Computed values

* cubic boron nitride, point defect N_B, charge +1, spin 1/2, about C3v symmetry, nucleus: B with 4 N at 1.54 to 1.57 Å, 4.22 Å from the atom with the most spin, mean of 3 alike: PBEsol on HSE06 geometries isotropic ¹¹B hyperfine coupling constant 6.53 MHz, ¹¹B anisotropic hyperfine constant b (A∥ = a + 2b) 0.98 MHz, e²qQ/h for ¹¹B 0.56 MHz, Voronoi atomic spin population ρ 0.008 electrons